Simulation summary

[r2SCAN] intermetallic AgRhAl4Cu4 in No. 83 (remark: doubtful: it includes the strain energy of another functional's geometry): energy of mixing from RhAl2Cu2 and AgAl2Cu2 in the P4/m structure = -100.7 meV/atom